When Cl at infinite dilution in orthorhombic ordered Zr0.25Ti0.75N [Cmmm] is calculated with r2SCAN, the solution energy of Cl on the N site is 0.67 eV, the solution energy of Cl on the N site at saturation is 3.19 eV and the volume change per Cl atom substituting for N is 12.2 Å³.